Calculated properties

Task: estimate the PET-MAD-S 1.6+D3(BJ) (machine-learned potential) result for Fr3 Lu1 S6 Y2 [C2/m].
Answer: isotropic aggregate V_S 2.105 km/s and Debye temperature from elastic constants 226.0 K

Q: What does HSE12s give for a (010)-oriented surface of Hf1 Nb2 Sn1 [P2₁/m] (5.4 Å thick film)?
A: The work function Φ is 3.86 eV.

Q: What does optB88-vdW give for Co1 Pt6 Rh2 Sc3 [C2/m] (remark: doubtful: it includes the strain energy of another functional's geometry)?
A: The E_f is -0.89 eV per atom.

Task: estimate the MACE-MPA-0+D3(BJ) (machine-learned potential) result for As1 Mg1 Sb3 Sr4 Zn1 [Cm].
Answer: V/N 30.5 Å^3/atom